formula, symmetry, case, method, remark, result
Cu2MgGeTe4, I-42m, -, HSE, doubtful, calculated largest gap near EF 1.012 eV
chalcopyrite SnCdAs2, -, "cobalt-for-tin substitution (Co_Sn), site fraction 1/8", GGA-PBEsol, -, total spin moment ms of the cell 0.979 μB; largest single-site spin moment (m_max) 0.616 μB
InGaZnO4, R3m, "Pb substituting for In, 1 in 4", HSE, -, calculated E_LUMO − E_HOMO 0.000 eV
Sr2NiAuN, P4/mmm, "neutral N vacancy, 30-atom cell", r²SCAN, -, average nearest-neighbor outward relaxation at the defect site 0.079 Å; maximum host-atom displacement 0.079 Å
HfAg2Cl6, -, "neutral hafnium monovacancy (V_Hf) in a sheet, 36-atom host supercell, chemical potentials taken from the elemental phases", HSE, doubtful: it includes the strain energy of another functional's geometry, defect formation energy 12.10 eV
La2Y2O, P4/mmm, "neutral O vacancy, 30-atom cell", r2SCAN+rVV10, -, density of states within about 0.4 eV of the Fermi energy 0.985 states/eV per atom
InAg5, R32, "cadmium-for-indium substitution (Cd_In), site fraction 1/4", GGA-PBEsol, -, density of states within about 0.4 eV of the Fermi energy 0.256 states/eV per atom
Ta3NaK2O9, P-3m1, "neutral oxygen monovacancy (V_O) (5-fold site), 45-atom simulation cell", HSE, -, calculated largest gap near EF 3.774 eV; calculated E_LUMO − E_HOMO 0.000 eV
ordered Ge0.25Si0.75, Pmm2, "neutral silicon monovacancy (V_Si) (next to 2 Ge and 2 Si), germanium-rich, 32 atoms/cell", PET-OMat-S (machine-learned potential), -, defect formation energy 3.05 eV
Ni2AuSn2, P3m1, "(11-20) surface, 8.5 Å film", HSE12+SOC, doubtful: it includes the strain energy of another functional's geometry, γ_surf 1.15 J/m²
ordered FeIrMnAl0.75Ga0.25, P-43m, -, HSE, doubtful, mixing enthalpy with respect to F-43m FeIrMnGa and F-43m FeIrMnAl -4.668 meV/atom
Ni2NpSi2, I4/mmm, "neutral carbon in an interstitial position (C_i), 40-atom simulation cell", HSE, -, density of states within about 0.4 eV of the Fermi energy 0.322 states/eV per atom; spin polarisation of the electronic states near the Fermi level -14.97 %; total spin moment ms of the cell 10.63 μB
beta-GaS, P63/mmc, "antimony-for-sulfur substitution (Sb_S), site fraction 1/16", r2SCAN+D3(BJ), doubtful, total spin moment ms of the cell 0.435 μB; largest single-site spin moment (m_max) 0.120 μB
Rb3O4F, I4/mmm, -, SevenNet-0 (machine-learned potential), -, ΔHf -1.32 eV/atom
Ir5Ti4Sc, P4/mmm, "(110) surface plane, 6.2 Å thick film", HSE, doubtful: it includes the strain energy of another functional's geometry, γ_surf 2.34 J/m²
BiCoLa3, I4/mcm, "(100) surface plane, 14.9 Å thick film", GGA-PBEsol, -, density of states within about 0.2 eV of the Fermi energy 0.885 states/eV per atom
FeKF3, Pm-3m, "strontium-for-potassium substitution (Sr_K), site fraction 1/8", r²SCAN, "doubtful: the cells may be in different spin or electronic states, so their differences needn't come from the stated change", ΔE_sub -2.69 eV
PtCo7, Fm-3m, -, GGA-PBEsol, -, density of states within about 0.4 eV of the Fermi energy 1.142 states/eV per atom; spin polarisation of the electronic states near the Fermi level -61.60 %; largest single-site spin moment (m_max) 1.804 μB
ZnBa2NAs, P21/m, "(010) surface plane, 8.3 Å thick film", BEEF-vdW, -, E_vac − E_VBM 3.16 eV
CoMn3, I4/mmm, "neutral manganese monovacancy (V_Mn) (site 1 of 3), 32-atom simulation cell", GGA-PBEsol, doubtful, density of states within about 0.4 eV of the Fermi energy 1.154 states/eV per atom; spin polarisation of the electronic states near the Fermi level 9.35 %; total spin moment ms of the cell 2.564 μB; largest single-site spin moment (m_max) 1.971 μB
ordered Ni5SiSe1.5S0.5, Amm2, -, r2SCAN+D3(BJ), -, cell volume per atom 13.5 Å3/atom
ordered Sc2Ga0.5Al0.5N, P-6m2, "(11-20) surface plane, 6.4 Å thick film", HISS, -, calculated band gap Eg 0.00 eV
NiHf2C, Cmcm, "(001) surface plane, 10.1 Å thick film", GGA-PBEsol, -, γ_surf 2.72 J/m²
GaAu, -, "(10-10) film, thickness ~10 Å, In replacing the outermost Ga atoms", HSE, -, E_vac − EF 4.07 eV